Task: estimate the PET-OMat-S (machine-learned potential) result for orthorhombic Co₂MnB₄ (Immm, no. 71).
Answer: formation energy -0.3 eV/atom